formula  space group  method  remark  net magnetization [μB per atom]  measured
Fe3Al  Cmcm  r2SCAN  -  1.77  Fe3Al (Fm-3m): saturation moment per atom = 1.3 μB
Co₃Fe₄  R3̄m, No. 166  LDA  -  2.22  -
Co₅Fe₂NiPd₄  Cm, No. 8  HSE06  doubtful: the cells may be in different spin or electronic states, so their differences needn't come from the stated change  1.56  -
Co₂MnNi₄Pd  Pmmm, No. 47  PBEsol  -  1.10  -